DFT results

Q: What does r²SCAN+rVV10 give for C12H8N2O5 (C2/c)?
A: The ρ is 1.61 g cm⁻³.

Task: estimate the r²SCAN result for SrPt₂In₂ (I4/mmm).
Answer: Bader volume averaged over Sr sites 19.2 Å^3, Bader volume averaged over Pt sites 28.2 Å^3 and Bader volume averaged over In sites 20.0 Å^3